Within DFT (r2SCAN), Sr3PtSn2 in Pnma is found to have a formation energy of -0.80 eV per atom. Within DFT (r2SCAN), Ac₃BiSn₄O₁₄ in R3̄m is found to have a formation energy of -2.48 eV per atom. Within DFT (r2SCAN), Ti₃NbAl₂ in P3̄m1 is found to have a formation energy of -0.36 eV per atom. Pd9Ag2Au in P4/mmm was studied in DFT (r2SCAN), where its formation energy equals -0.04 eV per atom. Within r2SCAN+rVV10, Fr2MoO2S2 in C2/c is found to have a formation energy of -1.72 eV per atom. Within DFT (r2SCAN), CaLa3Au4 in I4/mmm is found to have a formation energy of -0.85 eV per atom. Na₂AgPtO₄ in P2/m was studied in DFT (r2SCAN), where its formation energy equals -1.01 eV per atom. Within DFT (r2SCAN), NbZn2Al in P4/mmm is found to have a formation energy of -0.33 eV per atom.